Calculated properties

PBE0-D3(BJ)//ωB97M-V predicts that the gas-phase reaction BiI3 + H2O → BiI2(OH) + HI (remark: not checked against measurements; the saddle lies below the separated products; the barrier from the reactants' complex may be much higher) has a one-step enthalpic barrier at 298 K, measured from the isolated reactants of 75.4 kJ/mol.

PBE0-D3(BJ)//ωB97X-D3(BJ) predicts that gas-phase ligand exchange between Ir(CH₂CHCH₂)(CO)₃ and AlH₃ to form IrH(CO)₃ and AlH₂(CH₂CHCH₂) (remark: not checked against measurements) has a H(TS) − H(separated reactants) at 298 K on the singlet (S = 0) surface of 1.2 kJ/mol.

PW6B95-D3(BJ)//ωB97X-D3(BJ) predicts that the gas-phase reaction Ru(cyclo[CHCHCHCHN])(EtCp) + Si(OH)(NH2)3 → Ru(cyclo[CHCHCHCHN])(OSi(NH2)3) + EtCpH (second reactant: a molecular model of a silanol on nitride; surface modeled: silicon nitride; EtCpH: 1-ethylcyclopentadiene) (remark: not checked against measurements; the saddle lies below the separated products; another of the model's groups binds in the highest saddle, which may lie too low; part of the path wasn't followed, so the barrier may be higher) has a H(TS) − H(separated reactants) at 298 K on the singlet (S = 0) surface of 170.3 kJ/mol.

PBE0-D3(BJ) gives the gas-phase reaction BiF3 + H2O → BiF2(OH) + HF (remark: not checked against measurements; the saddle lies below the separated products; the barrier from the reactants' complex may be much higher) a one-step enthalpic barrier at 298 K, measured from the isolated reactants of 0.7 kJ/mol and an entropy of the transition state relative to the separated reactants at 298 K and 1 bar, single step of -142 J/(mol K).

ωB97M-V//ωB97X-D3(BJ) predicts that the gas-phase ligand exchange RhCl3 + Si2H6 → RhHCl2 + SiH3SiH2Cl (remark: not checked against measurements; a ground state's spin is unsure) has an enthalpy of activation at 298 K (triplet pathway, from separated reactants) of -55.2 kJ/mol.

PBE0-D3(BJ)//ωB97X-D3(BJ) gives the gas-phase reaction CoCp(CO) + Si(OH)(NH2)3 → CoH(OSi(NH2)3)Cp(CO) (second reactant: a molecular model of a silanol on nitride; surface modeled: silicon nitride) (remark: not checked against measurements) an enthalpy of activation at 298 K (triplet pathway, from separated reactants) of 116.6 kJ/mol.

PBE0-D3(BJ) gives the gas-phase reaction NiBr2 + H2 → NiHBr + HBr (remark: not checked against measurements; the saddle lies below the separated products; oxidative addition wasn't searched) a one-step enthalpic barrier at 298 K, measured from the isolated reactants of 117.3 kJ/mol and an entropy of the transition state relative to the separated reactants at 298 K and 1 bar, single step of -73 J/(mol K).

PW6B95-D3(BJ)//ωB97X-D3(BJ) gives the gas-phase reaction NH3 + SiCl(OSiH3)3 → HCl + Si(NH2)(OSiH3)3 (second reactant: a molecular model of a chloride; surface modeled: silica) (remark: not checked against measurements; the saddle lies below the separated products) a H(TS) − H(separated reactants) at 298 K on the singlet (S = 0) surface of 29.6 kJ/mol.

r²SCAN-D4//PBE0-D3(BJ) predicts that the gas-phase reaction Rh(hfac)(chd) + H2 → RhH(chd) + Hhfac (chd: 1,3-cyclohexadiene, hfac: hexafluoroacetylacetonato) (remark: not checked against measurements; the saddle lies below the separated products; oxidative addition wasn't searched) has a one-step enthalpic barrier at 298 K, measured from the isolated reactants of 93.3 kJ/mol.

CCSD(T)//PBE0-D3(BJ) gives the gas-phase reaction SiH3(OMe) → SiH4 + HCHO (remark: not checked against measurements) a ΔH‡_298K for a single step of 315.6 kJ/mol.

r²SCAN-D4//PBE0-D3(BJ) predicts that the gas-phase reaction Cu(OEt) → CuH + MeCHO (remark: not checked against measurements) has a ΔH‡_298K for a single step of 97.4 kJ/mol.

PBE0-D3(BJ)//ωB97X-D3(BJ) predicts that the gas-phase ligand exchange AlH(CH3)2 + Si2H6 → AlH2(CH3) + CH3SiH2SiH3 (remark: not checked against measurements) has a H(TS) − H(separated reactants) at 298 K on the singlet (S = 0) surface of 71.8 kJ/mol.

PW6B95-D3(BJ)//ωB97X-D3(BJ) gives the gas-phase reaction HfCp2Cl2 + SiH(NH2)3 → HfHCp2Cl + SiCl(NH2)3 (second reactant: a molecular model of a hydride on nitride; surface modeled: silicon nitride) (remark: not checked against measurements) a H(TS) − H(separated reactants) at 298 K on the singlet (S = 0) surface of 71.2 kJ/mol.

PW6B95-D3(BJ)//ωB97X-D3(BJ) predicts that the gas-phase ligand exchange SiH2Cl2 + SiH2Cl2 → SiHCl3 + SiH3Cl (remark: not checked against measurements) has a H(TS) − H(separated reactants) at 298 K on the singlet (S = 0) surface of 158.1 kJ/mol.

ωB97M-V//ωB97X-D3(BJ) predicts that the gas-phase abstraction Ru(cymene)(tmm) + OH → Ru(cyclo[C(CH(CH2)(CH3))CHCHC(CH3)CHCH])(tmm) + H2O (cymene: p-cymene, tmm: trimethylenemethane) (remark: this method missed its lab check on activation energies) has an activation enthalpy at 298 K relative to the separated reactants on the doublet surface of -5.9 kJ/mol.

CCSD(T)//ωB97X-D3(BJ) predicts that the gas-phase reaction HCl + cyclo[OSiH2OSiH2OSiH2] → HOSiH2OSiH2OSiH2Cl (second reactant: a molecular model of a siloxane ring of three Si; surface modeled: silica) (remark: not checked against measurements; part of the path wasn't followed, so the barrier may be higher) has a H(TS) − H(separated reactants) at 298 K on the singlet (S = 0) surface of 89.5 kJ/mol.

RPBE//PBE0-D3(BJ) predicts that the gas-phase reaction SiI3OCH(CH3)2 → CH3CHCH2 + SiI3OH (remark: the same calculation in ωB97M-V missed its lab check on main-group barriers) has an activation enthalpy ΔH‡ at 298 K, one step of 178.5 kJ/mol.

PBE0-D3(BJ)//ωB97X-D3(BJ) predicts that the gas-phase silylation Mo(CH2CHCH2)Cp(CO)2 + SiH4 → Mo(SiH3)Cp(CO)2 + CH3CHCH2 (remark: not checked against measurements; part of the path wasn't followed, so the barrier may be higher) has a H(TS) − H(separated reactants) at 298 K on the singlet (S = 0) surface of 102.6 kJ/mol.

PBE0-D3(BJ) gives the gas-phase reaction GeMe3(OEt) → GeMe3(OH) + C2H4 (remark: not checked against measurements) a ΔH‡_298K for a single step of 258.5 kJ/mol and an entropy of activation at 298 K and 1 bar (one step) of 5 J/(mol K).

ωB97M-V//ωB97X-D3(BJ) predicts that the homogeneous gas-phase ligand metathesis MoCl₄ + SiH₃N(CH₃)₂ → Mo(N(CH₃)₂)Cl₃ + SiH₃Cl (remark: not checked against measurements) has an enthalpy of activation at 298 K (triplet pathway, from separated reactants) of -13.6 kJ/mol.

PW6B95-D3(BJ)//ωB97X-D3(BJ) (ωB97X-V for some structures) gives the gas-phase reaction MoO2Br2 + Si(NH2)4 → MoO(NHSi(NH2)3)(OH)Br2 (second reactant: a molecular model of an amino group; surface modeled: silicon nitride) (remark: not checked against measurements; another of the model's groups binds in the highest saddle, which may lie too low) a H(TS) − H(separated reactants) at 298 K on the singlet (S = 0) surface of 50.0 kJ/mol.

ωB97M-V predicts that the gas-phase reaction AlEt2Cl + H2O → AlEt2(OH) + HCl (remark: not checked against measurements; the saddle lies below the separated products; the reactants first form a complex; the barrier from the reactants' complex may be much higher) has a one-step enthalpic barrier at 298 K, measured from the isolated reactants of -1.7 kJ/mol, a GTS − ΣG(separated reactants) at 298 K and 1 bar, one step of 42 kJ/mol, a GTS − ΣG(separated reactants) at 500 K and 1 bar, one step of 73 kJ/mol, a GTS − ΣG(separated reactants) at 700 K and 1 bar, one step of 103 kJ/mol and an entropy of the transition state relative to the separated reactants at 298 K and 1 bar, single step of -148 J/(mol K).

CCSD(T)//ωB97X-D3(BJ) gives gas-phase ligand exchange between CuCl and SiH₂Cl₂ to form CuH and SiHCl₃ (remark: not checked against measurements; the saddle lies below the separated products; its basis overbinds saddles with such heavy atoms, so the barrier is probably too low) a H(TS) − H(separated reactants) at 298 K on the singlet (S = 0) surface of 14.4 kJ/mol.

r²SCAN-D4//PBE0-D3(BJ) gives the gas-phase reaction Sb(OiPr)3 + H2O → Sb(OH)(OiPr)2 + iPrOH (remark: not checked against measurements; the barrier from the reactants' complex may be much higher) a one-step enthalpic barrier at 298 K, measured from the isolated reactants of 17.9 kJ/mol.